First-principles data

Q: What does r2SCAN give for an In atom (bonded to 4 O; to 5 O without the defect; 2.50 Å from the defect) at an O vacancy (charge 0; the missing O was bonded to 2 In and 1 Zn; nearest metals In at 1.8 Å, Zn at 2.1 Å, In at 2.5 Å, Ga at 3.1 Å and Ga at 3.6 Å) in amorphous InGaZnO4 of low density (5.24 g/cm³) (remark: such values missed their lab check, which had only other elements; a learned potential made the glass)?
A: The quadrupole coupling C_Q of ¹¹⁵In is -269 MHz and the field-gradient asymmetry η is 0.41.